- 2H-TaS2 (P63/mmc): HSE06+D3(BJ) density of states within about 0.4 eV of the Fermi level 0.516 states/eV per atom, energy relative to the Fmm2 structure -3.60 meV/atom
- Mo2WO8 (C2/m): LDA density of states within about 0.4 eV of the Fermi level 0.271 states/eV per atom
- W3TaS5Te3 (P3m1), (0001) in-plane biaxial strain of -2.25%: rev-vdW-DF2 density of states within about 0.4 eV of the Fermi level 0.269 states/eV per atom, energy relative to the unstrained cell 15.70 meV/atom, mean in-plane stress, positive in tension -5.523 GPa
- WMoNb2S6Se2 (P1), (001) in-plane biaxial strain of -1%: rev-vdW-DF2 density of states within about 0.4 eV of the Fermi level 0.512 states/eV per atom, energy relative to the unstrained cell 1.850 meV/atom, mean in-plane stress, positive in tension -1.365 GPa
- Fe2VC (Pna21), ε_[100] = -1.5%, uniaxial: PBEsol density of states within about 0.4 eV of the Fermi level 0.961 states/eV per atom, spin polarisation near the Fermi level -14.81 %, largest spin moment on one atom 0.751 μB, energy relative to the unstrained cell 2.353 meV/atom, uniaxial stress, positive in tension -5.269 GPa
- Cu2Pd8Fe (C2/m), (001) in-plane biaxial strain of -2%: r2SCAN density of states within about 0.4 eV of the Fermi level 0.804 states/eV per atom, spin polarisation near the Fermi level -26.20 %, largest spin moment on one atom 3.615 μB, energy relative to the unstrained cell 9.495 meV/atom, mean in-plane stress, positive in tension -5.342 GPa
- Cu2Ni3Co (P-3m1): r2SCAN density of states within about 0.4 eV of the Fermi level 0.873 states/eV per atom, spin polarisation near the Fermi level -64.61 %, shear modulus (Hill average) 83.57 GPa, Young's modulus (Hill average) 219.5 GPa, elastic constant C11 342.9 GPa, elastic constant C12 143.6 GPa
- Al6W2Ta3 (Cmmm): LAK density of states within about 0.4 eV of the Fermi level 0.433 states/eV per atom
- WHfN2 (P-6), biaxially strained by +1.6% in the (10-10) plane, cell otherwise fixed: HSE06 density of states within about 0.4 eV of the Fermi level 0.119 states/eV per atom
- In2Pd (I4/mcm): SCAN+rVV10 density of states within about 0.4 eV of the Fermi level 0.382 states/eV per atom
- PtSn2VSe8 (P3m1), ε_[0001] = -0.8%, uniaxial: PBEsol density of states within about 0.4 eV of the Fermi level 0.371 states/eV per atom, spin polarisation near the Fermi level 56.76 %, largest spin moment on one atom 1.929 μB
- Ni6CoSi7 (P4/mmm): MS-PBEl density of states within about 0.4 eV of the Fermi level 0.350 states/eV per atom
- BiSc4Se3 (Pmmm): HSE06 density of states within about 0.4 eV of the Fermi level 0.461 states/eV per atom
- Sn2Au5Cu5 (P2), at 5 GPa: PBEsol density of states within about 0.4 eV of the Fermi level 0.284 states/eV per atom
- Pb5Ir2 (C2/c): r2SCAN density of states within about 0.4 eV of the Fermi level 0.501 states/eV per atom, shear modulus (Hill average) 20.60 GPa, Young's modulus (Hill average) 56.96 GPa, Poisson's ratio (Hill average) 0.382, longitudinal speed of sound in a polycrystal 2.811 km/s, transverse speed of sound in a polycrystal 1.227 km/s
- Fe3N2 (I4/mmm), FM: rSCAN density of states within about 0.4 eV of the Fermi level 0.581 states/eV per atom, spin polarisation near the Fermi level -30.49 %, largest spin moment on one atom 3.014 μB
- Sn3Ta2S6Se4 (P3m1), at 1.5 GPa: SCAN density of states within about 0.4 eV of the Fermi level 0.256 states/eV per atom
- In3Ag3Y3SrBa2 (Imm2): BLYP density of states within about 0.4 eV of the Fermi level 0.730 states/eV per atom
- Ga2Cu4AgLiS8 (Amm2): PBEsol density of states within about 0.4 eV of the Fermi level 0.620 states/eV per atom
- Pd4SrO8 (R-3m), (0001) in-plane biaxial strain of -1.5%: PBEsol (remark: doubtful: the average over energy may be far from the value at the Fermi level itself, and can even change the other way) density of states within about 0.4 eV of the Fermi level 0.824 states/eV per atom
- Ti2FeS4 (Fd-3m), at 2 GPa: r2SCAN density of states within about 0.4 eV of the Fermi level 0.690 states/eV per atom, spin polarisation near the Fermi level 20.02 %, largest spin moment on one atom 2.750 μB
- Hg3Cd4S2Se5 (R3m): PBEsol density of states within about 0.4 eV of the Fermi level 0.366 states/eV per atom
- Zr8C4O (P-4m2), (001) in-plane biaxial strain of +0.5%: r2SCAN density of states within about 0.4 eV of the Fermi level 0.483 states/eV per atom, energy relative to the unstrained cell 0.909 meV/atom, mean in-plane stress, positive in tension 1.873 GPa
- Mn3Hg3Se2Te4 (P3m1): vdW-DF density of states within about 0.4 eV of the Fermi level 0.312 states/eV per atom, spin polarisation near the Fermi level -71.52 %, largest spin moment on one atom 4.715 μB
- Sc2Cu2S5 (P42/m): PBEsol density of states within about 0.4 eV of the Fermi level 0.317 states/eV per atom
- In2NiIr2Ti3Si (Ama2): HSE06 density of states within about 0.4 eV of the Fermi level 0.240 states/eV per atom
- Sc3RhGaAl2SnGe (Ima2): PBEsol density of states within about 0.4 eV of the Fermi level 0.360 states/eV per atom
- Mg3CdIr4Rh4Al4 (P-43m): r2SCAN (remark: doubtful) density of states within about 0.4 eV of the Fermi level 0.315 states/eV per atom
- Ta3Si (I-4): PBEsol density of states within about 0.4 eV of the Fermi level 0.666 states/eV per atom, shear modulus (Hill average) 89.48 GPa, Young's modulus (Hill average) 236.3 GPa, elastic constant C11 314.4 GPa, elastic constant C12 201.6 GPa, elastic constant C13 141.1 GPa
- Nb6C5N (P-31m): LDA density of states within about 0.4 eV of the Fermi level 0.440 states/eV per atom
- Cu5Ru3Ti8 (P4mm): OFR2 density of states within about 0.4 eV of the Fermi level 1.021 states/eV per atom
- Pd5Pt6Co (Cmmm): TASK density of states within about 0.4 eV of the Fermi level 1.061 states/eV per atom, spin polarisation near the Fermi level -36.46 %, largest spin moment on one atom 2.429 μB